Simulation summary

- rhombohedral GaP (gallium monophosphide) (R3̄m), neutral Li interstitial defect (Liᵢ), 28-atom simulation cell, Ga-rich chemical potentials: PET-OMat-S (machine-learned potential) energy of formation -0.10 eV
- monoclinic BrCdO₂Y (P2₁/m): r2SCAN CBM effective mass 0.43 m_0